Calculated properties

Task: estimate the r²SCAN result for trigonal YbGaAl (P3̄m1, No. 164).
Answer: lowest principal value of ρe-ph at 300 K from the r2SCAN functional 13.32 uOhm cm, ratio of the largest to the smallest principal resistivity calculated with r2SCAN 2.94, phonon contribution to the electrical resistivity at 77 K (Ziman formula) 2.51 uOhm cm, phonon-limited temperature coefficient of resistivity α (r2SCAN, 300 K) 0.37 % per K, Drude momentum relaxation time at T = 300 K calculated with r²SCAN 59.0 fs and intraband plasma energy at the r2SCAN level 2.20 eV